First-principles data

ordered Mg0.25Cd0.25Zn0.5O in P1 | PBE+D3 | cell volume per atom 13.3 Å3/atom
InGaAlP3 in P3m1 | HSEsol | theoretical largest gap near E_F 1.936 eV | theoretical energy of the lowest unoccupied state relative to the highest occupied state 1.936 eV
MnPdTe2 in P-3m1 | MACE-MPA-0 (machine-learned potential) (remark: without LO-TO splitting) | highest optical phonon frequency at Γ 127 cm-1
MgZn3S4 in P3m1, (11-20) surface, 5.7 Å film | PBEsol | E_surf 0.53 J m⁻²
InSc3YN5(110) surface in I4mm, 9.2 Å slab | PET-OMat-S+D3(BJ) (machine-learned potential) | E_surf 1.37 J m⁻²
Li2CaSiO4 in I-42m | PBEsol | theoretical minimum direct band gap 5.848 eV
GeBiSbSe4, Sn(Sb) defect in a sheet, sublattice concentration 1/4 | PBEsol | substitution energy E_sub -0.38 eV
WSTe in P-3m1, 2D sheet, 3-layer slab | rev-vdW-DF2 | energy of cleavage 0.39 J m⁻²
ordered In0.5Ga0.5Sb0.5As0.5(11-20) surface in R3m, 6.6 Å slab | PBE | electron affinity (EA) 4.55 eV
SnPbBr4 in C2/m, 2D sheet, 1 monolayer | LDA | electron affinity (EA) 4.62 eV
ordered W0.5Mo0.5S2 in C2/m, 2D sheet, 1 monolayer | HSE06 | VBM depth below vacuum 6.23 eV
hexagonal close-packed Lu(0001) surface, 10.7 Å slab | r2SCAN+D3(BJ) (remark: doubtful: it includes the strain energy of another functional's geometry) | E_surf 1.45 J m⁻²
Si2CGe in R3m, (11-20) surface, 3.4 Å film | PBE | mean distance to the closest neighbouring atom 1.944 angstrom | separation of the film's two opposite outermost atomic planes 2.956 angstrom | separation of the closest pair of atoms 1.781 angstrom
Rh2LiSi2 in P4/mbm, V(Rh)^0 defect, 30-atom supercell, referenced to the pure elements | PBE | formation energy E_f 2.36 eV
Si3C in C2/m | revPBE | D(E) averaged from about 0.4 eV below to about 0.4 eV above E_F 0.124 states/eV per atom
Tl2Au in I4/mcm | r2SCAN (remark: doubtful: it includes the strain energy of another functional's geometry) | formation energy from the elements -0.03 eV/atom
In2GaAlAs4 in Cm, (010) surface, 10.4 Å film | PBEsol | VBM depth below vacuum 5.01 eV
Ni3Fe5B4 in Pm | LDA (remark: doubtful: it includes the strain energy of another functional's geometry) | formation energy from the elements -0.31 eV/atom
GeSb2Se4 in R3m, sheet, 1 layer | HSE06 (remark: doubtful) | VBM depth below vacuum 4.99 eV
TiGa3 in Pm-3m | WC (remark: doubtful: it includes the strain energy of another functional's geometry) | formation energy from the elements -0.36 eV/atom
W4MoS10 in Cm, neutral H interstitial, 30-atom cell | rVV10 | largest atomic shift in the host crystal 0.083 angstrom
AlY3O6 in R3 | SevenNet-0 (machine-learned potential) | incompressibility 141 GPa
Al3PAs2 in Imm2, Al(As)^0 defect, periodic cell with 30 atoms | PBE (remark: doubtful: the moment doesn't fit the electron count, so bands are partly filled on this k-mesh) | total spin magnetic moment of the cell 1.493 μ_B | maximum local spin moment 0.137 μ_B
ordered Si1.5Ge0.5C(100) surface in I-4m2, 9.8 Å slab | PBE | D(E) averaged from about 0.2 eV below to about 0.2 eV above E_F 0.133 states/eV per atom